DFT results

a-In–Ga–Zn–O with cation ratio In:Ga:Zn = 3:2:1, O atom (bonded to 3 In; 3.48 Å from the defect) at interstitial H (charge -1; as a hydroxyl; nearest metals Zn at 2.3 Å, In at 2.5 Å, Ga at 2.6 Å, In at 2.8 Å and In at 3.4 Å) / r2SCAN (remark: such values missed their lab check; a learned potential made the glass; it may ionize in a larger cell; metals trap two of the electrons, and in HSE06 such forms are almost never as stable as charge +1) / quadrupole coupling C_Q of ¹⁷O: 4.99 MHz / field-gradient asymmetry η: 0.36
SiH$_{2}$OC(CH$_{3}$)(CHC(CH$_{3}$)(O)) adsorbed on Co/Si-terminated CoSi$_{2}$(110) / rev-vdW-DF2 / shortest bond from adsorbate C to surface Co: 2.09 Å / shortest bond from adsorbate O to surface Si: 1.72 Å / shortest bond from adsorbate C to surface Si: 1.94 Å / shortest bond from adsorbate Si to surface Co: 2.23 Å / shortest bond from adsorbate Si to surface Si: 2.36 Å / shortest bond from adsorbate H to surface Co: 1.61 Å
gas-phase dissociative electron attachment e⁻ + GaMe3(NCMe) → GaMe3⁻ + MeCN, NCMe: acetonitrile / B2GP-PLYP-D3(BJ)//ωB97X-D3(BJ) (remark: not checked against measurements) / thermochemical threshold energy at 0 K: 0.66 eV
gaseous 2-C4F6, name: hexafluoro-2-butyne / PBE0-D3(BJ)//ωB97X-D3(BJ) (remark: not checked against measurements) / anion vertical detachment energy: 2.60 eV
TiBr$_{3}$/TiN(100) with mixed N/Ti termination / rev-vdW-DF2 (remark: this method missed its lab check on binding energies) / harmonic free energy of adsorption at 10 Pa (200 °C): -1.94 eV / harmonic free energy of adsorption at 10 Pa (300 °C): -1.66 eV / harmonic free energy of adsorption at 10 Pa (400 °C): -1.38 eV
gas-phase reaction GaH2Br → GaH + HBr / transition-state theory on ωB97M(2)//PBE0-D3(BJ) (remark: not checked against measurements) / log10 of the high-pressure rate constant in s⁻¹ (200 °C): -11.0 / log10 of the high-pressure rate constant in s⁻¹ (300 °C): -6.7 / log10 of the high-pressure rate constant in s⁻¹ (400 °C): -3.6
amorphous In-Ga-Zn oxide (In:Ga:Zn = 4:2:3), Ga atom (bonded to 4 O at 1.81 to 1.91 Å), defect-free, quenched sample 4 / r2SCAN (remark: such values missed their lab check; a learned potential made the glass) / quadrupole coupling C_Q of ⁷¹Ga: 17.9 MHz / field-gradient asymmetry η: 0.11
Ta (tantalum) (Im$\bar{3}$m, #229), under [110] uniaxial compressive stress / r2SCAN / transverse strain (along [001], at 0.8% compressive strain): 0.4 % / transverse strain (along [001], at 2% compressive strain): 1.0 % / transverse strain (along [001], at 4% compressive strain): 2.1 % / transverse strain (along [001], at 6% compressive strain): 3.2 % / transverse strain (along [001], at 8% compressive strain): 4.5 % / transverse strain (along [001], at 10% compressive strain): 6.4 %
w-AlN:Ga with Ga at 16.7% of cation sites, unstressed single-domain crystal, disorder represented by a single Al$_{40}$Ga$_{8}$N$_{48}$ quasirandom cell / r2SCAN (remark: not checked against measurements) / piezoelectric constant e33: 1.29 C/m² / piezoelectric constant e31: -0.54 C/m² / piezoelectric constant e15: -0.31 C/m² / piezoelectric constant e31,f of a clamped film: -0.88 C/m²
gaseous Pd(acac)2⁻, anion of: bis(acetylacetonato)palladium / ωB97M-V//ωB97X-D3(BJ) / ground-state spin multiplicity: 2
CHOH* on Si-terminated TaSi$_{2}$(10$\bar{1}$2) / rev-vdW-DF2 (remark: the surface itself rearranges) / net Bader charge on the adsorbate: -1.13 e / work function change on adsorption (one adsorbate per 1.53 nm²): -0.16 eV / highest harmonic wavenumber of the adsorbate: 3156 cm-1
polar orthorhombic (space group No. 29) HfO$_{2}$ with Zr on 25% of cation sites, the dopants arranged to fill adjacent cation planes normal to c in turn, Hf$_{24}$Zr$_{8}$O$_{64}$ simulation cell under stress-free conditions, homogeneous 180° switching with the roles of the ferroelectric and spacer layers reversed / r2SCAN+rVV10 (remark: another path to the same state is lower) / volume per cation site (at the transition state): 35.47 Å³ / calculated band gap (at the transition state): 5.24 eV
gas-phase reaction AsMe2I → AsMe2 + I / a collision-limit estimate on CCSD(T)//PBE0-D3(BJ) (remark: not checked against measurements) / log10 of an upper bound on the high-pressure rate constant in s⁻¹ (200 °C): -7.8 / log10 of an upper bound on the high-pressure rate constant in s⁻¹ (300 °C): -3.6 / log10 of an upper bound on the high-pressure rate constant in s⁻¹ (400 °C): -0.7
ordered Ga$_{0.125}$Al$_{0.875}$N (Cm, #8), Fe atom occupying an Al lattice site (Fe$_\text{Al}$), ordered compound, not a random alloy, Wyckoff site 2a, 4 × N at d$_{avg}$ = 1.90 Å / r2SCAN with HSE06 band edges (remark: such peaks were too low in GaN; this method missed its lab check on levels) / emission peak if radiative (hole capture at charge -1): 3.02 eV
β-Si3N4 (P63/m), Se on N's site, charge -3, on the N site with 3 Si at 1.73 to 1.74 Å, atom: Si with 3 N at 1.93 to 2.00 Å, 1 Se at 2.30 Å and 2 Si at 2.47 Å, 1.2 Å from the defect / PBEsol ΔSCF on r2SCAN geometries (remark: such values missed their lab check; the frozen core may make Si's shifts 10 to 20% too large) / core-level Si 2p binding-energy shift (relative to the perfect crystal): -2.53 eV
amorphous In-Ga-Zn oxide (In:Ga:Zn = 2:1:1), O atom (bonded to 4 In at 2.04 to 2.35 Å), defect-free, quenched sample 6 / LAK on r2SCAN geometries (remark: such values missed their lab check; a learned potential made the glass) / quadrupole coupling C_Q of ¹⁷O: -2.21 MHz
bare Si(100) in the p(2×2) buckled-dimer reconstruction, I atom (bonded to Si; one of 3 alike) of intact adsorbed SiI4, adsorbed at an areal density of 0.85/nm² / PBEsol ΔSCF on r2SCAN+rVV10 geometries (remark: not checked against measurements; at best metastable, as a reacted form is lower; less sure, as electrons probably drifted into a level that the hole pulls down) / core-level I 3d5/2 binding-energy shift (relative to I bonded to Si in gaseous SiI4): -1.34 eV
baddeleyite (zirconia), Ge atom occupying a Zr lattice site (Ge$_\text{Zr}$), total spin moment of 1 μB in the -1 charge state and 0 μB in the -2 charge state / HISS (remark: one charge is never the lowest (negative U); such values missed their lab check) / vertical emission energy if radiative (electron capture at charge -1): 0.72 eV / vertical photoionization energy (electron release from charge -2): 3.26 eV
isolated As⁰–Xe⁰ atom pair, lowest potential curve found, separated-atom asymptote set to zero / scalar-relativistic r2SCAN (remark: not checked against measurements) / interaction energy (3.5 Å apart): 0.079 eV / interaction energy (3.75 Å apart): 0.025 eV
otherwise hydrogen-covered (0001) face of 4H-SiC with bilayer steps, reaction SiH2(g) → SiH2* (addition to dangling bonds; the Si atom bridges the two sites) at an atom of a step's edge and the lower terrace's nearest (bare C and bare Si), slab model with a 2.62 nm² lateral cell / r2SCAN+rVV10 (remark: not checked against measurements; a structure isn't fully relaxed) / reaction energy (from the separated reactants to the product): -5.32 eV
gas-phase ion-pair dissociation e⁻ + WOF$_{4}$(AsH$_{3}$) → WOF$_{3}$(AsH$_{3}$)⁺ + F⁻ + e⁻ / ωB97M-V//ωB97X-D3(BJ) (remark: not checked against measurements) / thermochemical threshold energy at 0 K: 9.34 eV
Al atom inserted into amorphous Nb$_{2}$O$_{5}$, charge state +3, averaged over the lowest-energy site in each cell / r2SCAN (remark: this method missed its lab check; a learned potential made the glass) / distance from Al to its nearest atom: 1.75 Å
one Ni atom on free-standing monolayer 1T-TiS2 with two S vacancies, one in each face and as close as they can be / rev-vdW-DF2 on r2SCAN+rVV10 geometries (remark: the same calculation in r2SCAN+rVV10 missed its lab check; includes a lasting relaxation of the sheet; the empty opening is metastable) / binding energy (at its deepest site, against the free atom, positive if bound): 4.96 eV / energy relative to the free atom (at the transition state for passing through): -3.37 eV / energy relative to an adatom on the pristine sheet (at its deepest site): -0.18 eV / energy relative to an adatom on the pristine sheet (at the transition state for passing through): 1.41 eV
the gas-phase reaction ReCp(CO)2(PF3) → ReCp(CO)(PF3) + CO / a collision-limit estimate on ωB97M(2)//PBE0-D3(BJ) (remark: not checked against measurements) / log10 of an upper bound on the high-pressure rate constant in s⁻¹ (200 °C): -14.6 / log10 of an upper bound on the high-pressure rate constant in s⁻¹ (300 °C): -8.9 / log10 of an upper bound on the high-pressure rate constant in s⁻¹ (400 °C): -4.9